F-adsorbed RhSi(011) (MnP-type, Si-terminated, axes b < a < c), 1.58 nm² cell
functional: optB88-vdW//rev-vdW-DF2
remark: not checked against measurements
adsorbate formation energy averaged over the layer, 0.6 nm⁻², with the chemical potential set by F2(g): -4.38 eV
adsorbate formation energy averaged over the layer, 2.5 nm⁻², with the chemical potential set by F2(g): -4.35 eV
adsorbate formation energy averaged over the layer, 5.1 nm⁻², with the chemical potential set by F2(g): -4.28 eV

atomic C adlayer on Al/Ni-terminated NiAl(110), 0.94 nm² cell
functional: rev-vdW-DF2
remark: not checked against measurements; the surface itself rearranges; lies above a mixture of thinner and denser layers in rev-vdW-DF2
average formation energy per adsorbed species at 5.3 per square nanometre, relative to CH4 and H2 in the gas phase: 2.65 eV

adsorbed layer of P atoms on Ir(111), 1.03 nm² cell
functional: rev-vdW-DF2
average formation energy per adsorbed species at 13.6 per square nanometre, relative to PH3 and H2 in the gas phase: -1.24 eV
average formation energy per adsorbed species at 15.5 per square nanometre, relative to PH3 and H2 in the gas phase: -1.02 eV
average formation energy per adsorbed species at 17.4 per square nanometre, relative to PH3 and H2 in the gas phase: -0.82 eV

an adlayer of CH2CHCH2 on Co(0001), 0.85 nm² cell
functional: r2SCAN+rVV10//rev-vdW-DF2
remark: not checked against measurements
average formation energy per adsorbed species at 1.2 per square nanometre, relative to CH4 and H2 in the gas phase: 1.91 eV

adsorbed layer of F atoms on Cu(111), 0.9 nm² cell
functional: rev-vdW-DF2
adsorbate formation energy averaged over the layer, 1.1 nm⁻², with the chemical potential set by F2(g): -2.89 eV
adsorbate formation energy averaged over the layer, 4.4 nm⁻², with the chemical potential set by F2(g): -2.87 eV
adsorbate formation energy averaged over the layer, 6.7 nm⁻², with the chemical potential set by F2(g): -2.83 eV
adsorbate formation energy averaged over the layer, 8.9 nm⁻², with the chemical potential set by F2(g): -2.78 eV
adsorbate formation energy averaged over the layer, 11.1 nm⁻², with the chemical potential set by F2(g): -2.67 eV
adsorbate formation energy averaged over the layer, 13.3 nm⁻², with the chemical potential set by F2(g): -2.51 eV

an adlayer of atomic I on Rh(111), 1.01 nm² cell
functional: optB88-vdW//rev-vdW-DF2
adsorbate formation energy averaged over the layer, 1.0 nm⁻², with the chemical potential set by I2(g): -2.21 eV
adsorbate formation energy averaged over the layer, 2.0 nm⁻², with the chemical potential set by I2(g): -2.20 eV
adsorbate formation energy averaged over the layer, 3.0 nm⁻², with the chemical potential set by I2(g): -2.18 eV
adsorbate formation energy averaged over the layer, 4.0 nm⁻², with the chemical potential set by I2(g): -2.17 eV
adsorbate formation energy averaged over the layer, 5.0 nm⁻², with the chemical potential set by I2(g): -2.06 eV
adsorbate formation energy averaged over the layer, 6.0 nm⁻², with the chemical potential set by I2(g): -1.92 eV

NH2-covered Ru/Si-terminated RuSi(110) in the CsCl structure, 0.97 nm² cell
functional: RPBE//rev-vdW-DF2
remark: not checked against measurements
average formation energy per adsorbed species at 1.0 per square nanometre, relative to NH3 and H2 in the gas phase: 0.18 eV
average formation energy per adsorbed species at 4.1 per square nanometre, relative to NH3 and H2 in the gas phase: 0.25 eV
average formation energy per adsorbed species at 6.2 per square nanometre, relative to NH3 and H2 in the gas phase: 0.37 eV
average formation energy per adsorbed species at 8.2 per square nanometre, relative to NH3 and H2 in the gas phase: 0.41 eV
average formation energy per adsorbed species at 10.3 per square nanometre, relative to NH3 and H2 in the gas phase: 0.50 eV
average formation energy per adsorbed species at 12.3 per square nanometre, relative to NH3 and H2 in the gas phase: 0.62 eV

cyclopentadienyl on the Ni(111) surface, 0.85 nm² cell
functional: optB88-vdW//rev-vdW-DF2
remark: not checked against measurements
average formation energy per adsorbed species at 1.2 per square nanometre, relative to CH4 and H2 in the gas phase: 4.25 eV
average formation energy per adsorbed species at 2.4 per square nanometre, relative to CH4 and H2 in the gas phase: 4.45 eV
average formation energy per adsorbed species at 3.5 per square nanometre, relative to CH4 and H2 in the gas phase: 4.67 eV

adsorbed CHC on the Hf/N-terminated (100) surface of HfN, 1.03 nm² cell
functional: r2SCAN+rVV10//rev-vdW-DF2
remark: not checked against measurements; the surface itself rearranges; the program warned about an electronic state
average formation energy per adsorbed species at 8.8 per square nanometre, relative to CH4 and H2 in the gas phase: 3.64 eV
average formation energy per adsorbed species at 9.7 per square nanometre, relative to CH4 and H2 in the gas phase: 3.81 eV
average formation energy per adsorbed species at 10.7 per square nanometre, relative to CH4 and H2 in the gas phase: 3.97 eV

adlayer of Cp on Si-terminated IrSi(011) (axes b < a < c), 1.57 nm² cell
functional: rev-vdW-DF2
remark: not checked against measurements
average formation energy per adsorbed species at 0.6 per square nanometre, relative to CH4 and H2 in the gas phase: 4.89 eV
average formation energy per adsorbed species at 1.3 per square nanometre, relative to CH4 and H2 in the gas phase: 4.86 eV
average formation energy per adsorbed species at 1.9 per square nanometre, relative to CH4 and H2 in the gas phase: 4.84 eV
average formation energy per adsorbed species at 2.5 per square nanometre, relative to CH4 and H2 in the gas phase: 4.82 eV
average formation energy per adsorbed species at 3.2 per square nanometre, relative to CH4 and H2 in the gas phase: 5.04 eV
average formation energy per adsorbed species at 3.8 per square nanometre, relative to CH4 and H2 in the gas phase: 5.20 eV

OH adsorbed on Al-terminated θ-CuAl2(001), 1.46 nm² cell
functional: rev-vdW-DF2
remark: not checked against measurements; the surface itself rearranges; may be far too high, as forms that rebuild the surface were set aside
average formation energy per adsorbed species at 13.7 per square nanometre, relative to H2O and H2 in the gas phase: -1.57 eV
average formation energy per adsorbed species at 15.1 per square nanometre, relative to H2O and H2 in the gas phase: -1.51 eV

an adlayer of atomic B on Ru(10-15), 1.35 nm² cell
functional: r2SCAN+rVV10//rev-vdW-DF2
average formation energy per adsorbed species at 0.7 per square nanometre, relative to BH3 and H2 in the gas phase: -2.04 eV
average formation energy per adsorbed species at 3.0 per square nanometre, relative to BH3 and H2 in the gas phase: -1.84 eV